Computed values

We ran rev-vdW-DF2//r2SCAN+rVV10 on the etch step (*N)2(*NH)SiF + HF(g) + MeOH(g) → (*N)2SiF2···*NH2 + CH3OH(g) (HF adding across the Si-N back bond (to *NH), with MeOH as the proton's relay) on NH₂/NH-terminated β-Si₃N₄(0001) (6.0 NH₂/nm², 6.0 NH/nm²) (lateral cell size: 1.50 nm²) (remark: not checked against measurements) and found that its co-adsorption energy of both molecules before reaction (negative if bound) is -1.43 eV, its reaction energy (from the separated reactants to the separated products) is 0.17 eV, its reaction energy (from the separated reactants to the adsorbed products, before desorption) is -0.46 eV and its desorption energy of the gaseous product is 0.63 eV.
When the reaction O-H* + BCl3 + H2O → O-BCl2* + HCl + H2O (first ligand exchange) on OH-terminated α-cristobalite SiO₂(101) with 4.9 OH nm⁻² as single silanols (computational cell spanning 1.63 nm^2) is calculated with HSE06-D3(BJ)//r2SCAN+rVV10 with a ωB97M-V cluster correction (remark: not checked against measurements), the co-adsorption energy of both molecules before reaction (negative if bound) is -1.55 eV, the reaction energy (from the separated reactants to the separated products) is -0.72 eV, the reaction energy (from the separated reactants to the adsorbed products, before desorption) is -1.39 eV and the desorption energy of both gaseous products is 0.67 eV.
We ran rev-vdW-DF2//r2SCAN+rVV10 on the etch step (*Ge)GeH2Cl + HF(g) + H2O(g) → *GeH + GeH2ClF(g) + H2O(g) (HF breaking the last Ge-Ge back bond, with H2O as the proton's relay) on H-Ge(111) surface with each top Ge atom singly terminated (lateral cell size: 1.25 nm²) (remark: not checked against measurements) and found that its co-adsorption energy of both molecules before reaction (negative if bound) is -0.78 eV, its reaction energy (from the separated reactants to the separated products) is 0.15 eV, its reaction energy (from the separated reactants to the adsorbed products, before desorption) is -0.34 eV and its desorption energy of both gaseous products is 0.49 eV.
We ran HSE06-D3(BJ)//r2SCAN+rVV10 on the etch step (*N)(*O)2Si(OH) + H2O(g) + H2O(g) → (*N)(*O)Si(OH)2 + *OH + H2O(g) (H2O breaking the Si-O back bond, with a second H2O as the proton's relay) on amorphous Si₂N₂O surface with 1.7 NH₂/nm², 3.4 OH/nm² and 3.4 NH/nm² (initial d(Si-O) = 1.62, 1.63, 1.63 Å and d(Si-N) = 1.71 Å at the reacting Si, 1.63 Å bond broken, cell area 1.18 nm²) (remark: not checked against measurements; one patch of a glass that a learned potential made; one site of one small amorphous model; the surface is metastable, as it has a lower form) and found that its co-adsorption energy of both molecules before reaction (negative if bound) is -1.48 eV and its reaction energy (from the separated reactants to the separated products, at the best site found) is -0.32 eV.
When the etch step (*Ge)(*GeH)(*Si)Si(OH) + HF(g) + HF(g) → (*Ge)(*Si)SiF(OH) + *GeH2 + HF(g) (HF breaking the Si-Ge dimer bond, with a second HF as the proton's relay) on dimerized Si₀.₅Ge₀.₅(100) with OH at the Si end and H at the Ge end of each dimer, on alternating sides of the row (reactant geometry at Si: r(Si–O) = 1.66, r(Si–Si) = 2.36, r(Si–Ge) = 2.40 and 2.46 Å, scissile bond 2.46 Å, A_cell = 1.22 nm²) is calculated with HSE06-D3(BJ)//r2SCAN+rVV10 (remark: not checked against measurements; one random arrangement of the alloy), the co-adsorption energy of both molecules before reaction (negative if bound) is -1.33 eV.